Computed values

The (131) surface plane of orthorhombic LaNi4Rh intermetallic [Cmmm] was studied in r2SCAN, where its electron work function equals 3.91 eV.

Within r2SCAN+rVV10, the (103) surface plane of tetragonal La2Sn intermetallic [I4/mmm] is found to have an electron work function of 3.25 eV.

The (100) surface plane of tetragonal Nb4CN2 [I4/mmm] was studied in PBEsol, where its electron work function equals 3.46 eV.

tetragonal magnesium cadmium tin arsenide (MgCdSn2As4) [I-4] was studied in r2SCAN+rVV10, where its compression modulus equals 56 GPa.